crystal  symmetry  system  method  remark  result
monoclinic ZrTiN2O  Cc  neutral Vac_N defect (site 1 of 2), 30 atoms per supercell, pure elements as reference  PBE  -  formation energy 3.16 eV
rhombohedral Ge9Si  R3m  Sb_Ge defect (site 4 of 9), 1/36 substitution  PBEsol  -  theoretical gap between filled and empty levels 0.000 eV
monoclinic BaSeS  Cc  As_S defect, 1/8 substitution  PBE  -  substitution energy 1.34 eV
tetragonal NbTaC2(110) surface  P4/mmm  4.4 Å thick film  PBE  -  surface energy 1.73 J/m2
rhombohedral AsP(11-20) surface  R3m  16.3 Å thick film  PBEsol  -  surface energy 0.76 J/m2
Ru4Ge3Si  R3  Bi substituting for Si, 1 in 4  r2SCAN  doubtful  substitution energy 3.17 eV
trigonal TiPBr  P3m1  Si_P defect, 1/9 substitution  r2SCAN+rVV10  -  net spin moment of the cell 1 μB; largest spin moment on one atom 0.133 μB
monoclinic Ga3Al3As3Bi2Sb  Cm  -  PBE  without LO-TO splitting  highest zone-center phonon 301 cm-1